{"formula": "single Mo adatom on the Mo_0.75In_0.25 surface alloy on Mo(110) (alloyed in the top layer only)", "xc": "RPBE", "remark": "not checked against measurements; the added element's arrangement is assumed", "hopping barrier along the easiest diffusion direction [eV]": 1.695, "energy barrier for the exchange mechanism with a surface atom [eV]": 1.923}
{"formula": "isolated Mo adatom on W(110) with 25% Ni in the top layer", "xc": "RPBE", "remark": "not checked against measurements; the added element's arrangement is assumed", "hopping barrier along the easiest diffusion direction [eV]": 1.083, "energy barrier for the exchange mechanism with a surface atom [eV]": 1.328}
{"formula": "isolated Mo adatom on Ru(0001) with 25% Zr in the top layer", "xc": "PBEsol", "remark": "not checked against measurements; the added element's arrangement is assumed", "hopping barrier along the easiest diffusion direction [eV]": 2.109}
{"formula": "single Si adatom on θ-TaN(0001), with a full layer of NH in the places of the next N", "xc": "r2SCAN+rVV10", "remark": "this method missed its lab check on barriers; the program warned about an electronic state; the slab's magnetism may be an artefact; an idealized termination", "hopping barrier along the easiest diffusion direction [eV]": 0.744}
{"formula": "isolated Mo adatom on Ta(110) with 25% Sb in the top layer", "xc": "RPBE", "remark": "not checked against measurements; the adatom is metastable, as it's lower once it enters or rearranges the surface; it may sink or react before it hops; the adatom is partly embedded, or the surface buckles under it; the added element's arrangement is assumed", "hopping barrier along the easiest diffusion direction [eV]": 1.136, "energy barrier for the exchange mechanism with a surface atom [eV]": 0.502}
{"formula": "isolated Ru adatom on Co(0001) with 25% Ni in the top layer", "xc": "RPBE", "remark": "not checked against measurements; the added element's arrangement is assumed", "hopping barrier along the easiest diffusion direction [eV]": 0.241}
{"formula": "a single V adatom on monolayer MoS2", "xc": "HSE06//r2SCAN+rVV10", "remark": "the same calculation in r2SCAN+rVV10 missed its lab check on barriers", "hopping barrier along the easiest diffusion direction [eV]": 0.557}
{"formula": "isolated F adatom on the clean p(2×2) buckled-dimer Si(100) surface", "xc": "r2SCAN+rVV10", "remark": "this method missed its lab check on barriers; may depend on the cell and k-mesh", "hopping barrier along the easiest diffusion direction [eV]": 1.905}
{"formula": "a single Rh adatom on two layers of pseudomorphic Cu on Rh(111)", "xc": "RPBE", "remark": "not checked against measurements; the added element's arrangement is assumed", "hopping barrier along the easiest diffusion direction [eV]": 0.045}
{"formula": "isolated Cu adatom on Cu(100) carrying one Cl atom per four surface atoms", "xc": "PBEsol", "remark": "not checked against measurements; the added element's arrangement is assumed", "hopping barrier along the easiest diffusion direction [eV]": 0.286}
{"formula": "B monomer on Ag(111)", "xc": "PBEsol", "remark": "the same calculation in r2SCAN+rVV10 missed its lab check on barriers", "hopping barrier along the easiest diffusion direction [eV]": 0.056}
{"formula": "Ru monomer on Ni(111)", "xc": "RPBE", "remark": "the same calculation in r2SCAN+rVV10 missed its lab check on barriers", "hopping barrier along the easiest diffusion direction [eV]": 0.075}